trigonal Ga5AlN2P4 (space group P3m1), ε_biax = +1.6% in the (11-20) plane, all other strains zero | r2SCAN | mean distance to the nearest neighbour 2.180 Å | shortest distance from P to its first shell of neighbours 2.307 Å | longest distance from P to its first shell of neighbours 2.395 Å